{"formula": "hexagonal VPd3", "sg": "P63/mmc, #194", "case": "+0.75% (0001) biaxial strain", "xc": "SevenNet-0 (machine-learned potential)", "energy relative to the unstrained cell [meV/atom]": 1.257, "mean in-plane stress, positive in tension [GPa]": 1.795}
{"formula": "trigonal WMoSSe2Te", "sg": "P3m1, #156", "case": "+1% (0001) biaxial strain", "xc": "PET-MAD-S 1.6+D3(BJ) (machine-learned potential)", "energy relative to the unstrained cell [meV/atom]": 2.595, "mean in-plane stress, positive in tension [GPa]": 1.943}
{"formula": "hexagonal Zn4InAlO7", "sg": "P63/mmc, #194", "case": "uniaxial [1-100] strain of -1.6%", "xc": "MACE-MPA-0 (machine-learned potential)", "energy relative to the unstrained cell [meV/atom]": 1.327, "uniaxial stress, positive in tension [GPa]": -2.198}
{"formula": "Cu2GeS3", "sg": "Imm2", "case": "+4.5% biaxial strain in the (100) plane, other dimensions held", "xc": "PET-OMAD-S (machine-learned potential)", "energy relative to the unstrained cell [meV/atom]": 39.01, "mean in-plane stress, positive in tension [GPa]": 6.977}
{"formula": "monoclinic Rb2Ag2HfTe4", "sg": "C2/m, #12", "case": "+1% (001) biaxial strain", "xc": "PBEsol", "energy relative to the unstrained cell [meV/atom]": 1.140, "mean in-plane stress, positive in tension [GPa]": 0.593}
{"formula": "TiW2Mo4Al", "sg": "R3m", "case": "+2% uniaxial strain along [0001], other dimensions held", "xc": "PET-OMat-S (machine-learned potential)", "energy relative to the unstrained cell [meV/atom]": 6.209, "uniaxial stress, positive in tension [GPa]": 6.152}
{"formula": "tetragonal Sc4RuCo", "sg": "P4/mmm, #123", "case": "+1% (001) biaxial strain", "xc": "SevenNet-0 (machine-learned potential)", "energy relative to the unstrained cell [meV/atom]": 1.336, "mean in-plane stress, positive in tension [GPa]": 1.098}
{"formula": "CsLaS2", "sg": "R-3m", "case": "+0.8% biaxial strain in the (11-20) plane", "xc": "PBEsol", "energy relative to the unstrained cell [meV/atom]": 0.924, "mean in-plane stress, positive in tension [GPa]": 0.625}
{"formula": "φ-AgIn2", "case": "uniaxial [110] strain of +1%", "xc": "r2SCAN", "remark": "doubtful: the k-mesh, or the interpolation on it, may be too coarse", "energy relative to the unstrained cell [meV/atom]": -0.028, "uniaxial stress, positive in tension [GPa]": 0.094}
{"formula": "monoclinic Ga2ScAl3N4P2", "sg": "Cm, #8", "case": "+2% (001) biaxial strain", "xc": "N12", "energy relative to the unstrained cell [meV/atom]": 6.988, "mean in-plane stress, positive in tension [GPa]": 3.990}
{"formula": "Rb2PdH6", "sg": "Fm-3m", "case": "-0.5% biaxial strain in the (001) plane", "xc": "LDA+SOC", "energy relative to the unstrained cell [meV/atom]": 0.071, "mean in-plane stress, positive in tension [GPa]": -0.146}
{"formula": "trigonal AgSnSb", "sg": "P3m1, #156", "case": "-0.5% (0001) biaxial strain", "xc": "PET-OMAD-S (machine-learned potential)", "energy relative to the unstrained cell [meV/atom]": 0.051, "mean in-plane stress, positive in tension [GPa]": -0.069}
{"formula": "orthorhombic Sc3InAl2N6", "sg": "Amm2, #38", "case": "uniaxial [010] strain of -2.4%", "xc": "r2SCAN", "energy relative to the unstrained cell [meV/atom]": 6.238, "uniaxial stress, positive in tension [GPa]": -7.847}
{"formula": "tetragonal Rh3Ni3Ru2Al8", "sg": "P4/mmm, #123", "case": "+1% (001) biaxial strain", "xc": "SevenNet-0 (machine-learned potential)", "energy relative to the unstrained cell [meV/atom]": 1.070, "mean in-plane stress, positive in tension [GPa]": 1.254}
{"formula": "triclinic Ta3NbO10", "sg": "P1, #1", "case": "uniaxial [100] strain of +1.5%", "xc": "r2SCAN", "energy relative to the unstrained cell [meV/atom]": 1.287, "uniaxial stress, positive in tension [GPa]": 2.523}
{"formula": "Be3CdHg3S7", "sg": "R3m", "case": "+1% uniaxial strain along [0001]", "xc": "PBEsol", "energy relative to the unstrained cell [meV/atom]": 0.750, "uniaxial stress, positive in tension [GPa]": 1.228}
{"formula": "tetragonal TiFe3Al2", "sg": "P4/mmm, #123", "case": "-2.4% (001) biaxial strain", "xc": "PBEsol", "energy relative to the unstrained cell [meV/atom]": 14.89, "mean in-plane stress, positive in tension [GPa]": -8.333}
{"formula": "rhombohedral In2Ga2BAs5", "sg": "R3m, #160", "case": "-4.5% (0001) biaxial strain", "xc": "GFN1-xTB (tight binding)", "energy relative to the unstrained cell [meV/atom]": 32.61, "mean in-plane stress, positive in tension [GPa]": -5.360}
{"formula": "trigonal MgCdZn4O6", "sg": "P3, #143", "case": "(0001) plane strained biaxially by +3%, remaining dimensions unchanged", "xc": "MACE-MPA-0 (machine-learned potential)", "energy relative to the unstrained cell [meV/atom]": 17.64, "mean in-plane stress, positive in tension [GPa]": 6.819}
{"formula": "zinc-blende GaN", "sg": "F-43m, #216", "case": "+1.6% [110] uniaxial strain, lateral dimensions fixed", "xc": "GFN1-xTB (tight binding)", "energy relative to the unstrained cell [meV/atom]": 1.817, "uniaxial stress, positive in tension [GPa]": 2.747}
{"formula": "trigonal KAgPtF6", "sg": "P312, #149", "case": "-2% (0001) biaxial strain", "xc": "PET-OMat-S (machine-learned potential)", "energy relative to the unstrained cell [meV/atom]": 2.467, "mean in-plane stress, positive in tension [GPa]": -1.040}
{"formula": "4H-SnS2", "sg": "P63mc, #186", "case": "+2% [11-20] uniaxial strain, lateral dimensions fixed", "xc": "MACE-MPA-0+D3(BJ) (machine-learned potential)", "energy relative to the unstrained cell [meV/atom]": 3.785, "uniaxial stress, positive in tension [GPa]": 2.656}
{"formula": "trigonal Zr2Ni12Si7", "sg": "P-3, #147", "case": "(11-20) plane strained biaxially by -3.6%, remaining dimensions unchanged", "xc": "PET-OMAD-S (machine-learned potential)", "energy relative to the unstrained cell [meV/atom]": 43.76, "mean in-plane stress, positive in tension [GPa]": -17.57}
{"formula": "rhombohedral C", "sg": "R-3m, #166", "case": "uniaxial [0001] strain of -1%", "xc": "rVV10", "energy relative to the unstrained cell [meV/atom]": 0.126, "uniaxial stress, positive in tension [GPa]": -0.456}
{"formula": "rhombohedral In2GaAlP4", "sg": "R3m, #160", "case": "+0.8% (0001) biaxial strain", "xc": "PET-OMAD-S (machine-learned potential)", "energy relative to the unstrained cell [meV/atom]": 1.329, "mean in-plane stress, positive in tension [GPa]": 1.153}
{"formula": "Sr4ZnCdSi4O2S12", "sg": "P-4", "case": "+3% uniaxial strain along [100], other dimensions held", "xc": "MACE-MPA-0 (machine-learned potential)", "energy relative to the unstrained cell [meV/atom]": 4.658, "uniaxial stress, positive in tension [GPa]": 2.070}
{"formula": "rhombohedral Zn2Ga3AlO8", "sg": "R-3m, #166", "case": "under +1.8% shear between [1-100] and [0001]", "xc": "MACE-MPA-0+D3(BJ) (machine-learned potential)", "energy relative to the unstrained cell [meV/atom]": 0.731, "shear stress [GPa]": 1.258}
{"formula": "orthorhombic Ge2Si7C", "sg": "Imm2, #44", "case": "under +3% shear between [010] and [100]", "xc": "PBEsol", "energy relative to the unstrained cell [meV/atom]": 2.492, "shear stress [GPa]": 1.456}
{"formula": "monoclinic V2OF5", "sg": "C2, #5", "case": "-2.4% (001) biaxial strain", "xc": "SevenNet-l3i5 (machine-learned potential)", "energy relative to the unstrained cell [meV/atom]": 1.397, "mean in-plane stress, positive in tension [GPa]": -0.693}
{"formula": "WRhNi2", "sg": "I4/mmm", "case": "-0.5% biaxial strain in the (100) plane", "xc": "MACE-MPA-0 (machine-learned potential)", "energy relative to the unstrained cell [meV/atom]": 0.729, "mean in-plane stress, positive in tension [GPa]": -1.827}
{"formula": "tetragonal Ba3CaAg4Se2Te2F4", "sg": "I4mm, #107", "case": "(001) plane strained biaxially by +2.4%, remaining dimensions unchanged", "xc": "PBEsol", "energy relative to the unstrained cell [meV/atom]": 8.982, "mean in-plane stress, positive in tension [GPa]": 2.546}
{"formula": "orthorhombic K2AgCl", "sg": "Cmcm, #63", "case": "under +4.5% shear between [001] and [100]", "xc": "r2SCAN", "energy relative to the unstrained cell [meV/atom]": 2.620, "shear stress [GPa]": 0.549}